DFT results

Formula, Symmetry, System, Functional, Energy relative to the unstrained structure [meV per atom], Half-trace of the in-plane stress tensor (compression negative) [GPa]
Co₇Ni, #25, (001) plane strained biaxially by +1.5%, PET-OMat-S (machine-learned potential), 4.972, 4.854